Compound; Space group; Method; Result
Ba₂SrThTe₇; Imm2, #44; G0W0 with the Wannier-Mott model (from r2SCAN); lowest direct exciton energy (G0W0+BSE) 1.05 eV
CuMgInTe3; Cm; DFT-HSE06; calculated band gap 1.41 eV